First-principles data

Calculations on the transition state for formation of Mo(SiCl₃)Br₃ and SiBrCl₃ from MoBr₄ and Si₂Cl₆ by homogeneous vapor-phase silylation (along the triplet reaction coordinate) with ωB97X-D3(BJ) yield a Mo···Br separation in the bond undergoing cleavage of 2.42 Å, a MBO of the breaking Mo–Br bond of 1.09, a Si–Si distance of the bond being broken of 2.81 Å, a MBO of the breaking Si–Si bond of 0.31, a length of the developing molybdenum–silicon bond of 2.58 Å and a forming-bond Mo-Si Mayer BO of 0.61.
With ωB97X-D3(BJ), we obtain for the first-order saddle point on the gas-phase ligand-exchange pathway from MoBr₄ + SiCl₄ to MoBr₃Cl + SiBrCl₃ (along the triplet reaction coordinate) a Mo···Br separation in the bond undergoing cleavage of 2.59 Å, a MBO of the breaking Mo–Br bond of 0.65, a Si···Cl separation in the bond undergoing cleavage of 2.28 Å, a MBO of the breaking Si–Cl bond of 0.70, a length of the developing molybdenum–chlorine bond of 2.37 Å and a forming-bond Mo-Cl Mayer BO of 0.69.
With ωB97X-D3(BJ), we obtain for the vapor-phase ligand metathesis of MoO₂Br₂ with TiCl₄ giving MoO₂BrCl and TiBrCl₃ a reacting Mo-Br bond length in reactant 1 of 2.38 Å, a Mayer bond order in reactant 1 of the Mo–Br bond involved in the reaction of 1.03, a q(Mo) (Hirshfeld, reactant 1) of 0.83 e, a R_Ti–Cl (reacting bond in reactant 2) of 2.16 Å, a Mayer bond order of the reacting Ti-Cl bond in the second reactant of 1.20 and a Hirshfeld charge at the Ti center of the second reactant of 0.42 e.